With DFT-LDA, we obtain for Rb2MnBr2Cl2 in I4/mmm (1 + 1 superlattice) (remark: not the ground state) a calculated band gap of 0.51 eV.